C6H14F2N2O10Sn2 (space group P-1, triclinic), at 2 GPa
functional: r2SCAN+rVV10
remark: doubtful
mean electron mass: 2.88 electron masses

AlB2N2Sb (space group P3m1, trigonal)
functional: PET-MAD-S 1.6 (machine-learned potential)
energy of formation: 0.0 eV per atom